Computed values

clean InP(001)-2×4 with mixed dimers, reaction Sb(CH3)3(g) → Sb(CH3)2* + CH3* (dissociative adsorption; Sb(CH3)2 goes to the In atom and CH3 to the P atom) at the two atoms of one dimer (bare In and bare P), 2.77 nm² cell by r2SCAN+rVV10 => Sb–In distance for the bond formed in the reaction, in the product 2.81 Å, C–P distance for the bond formed in the reaction, in the product 1.86 Å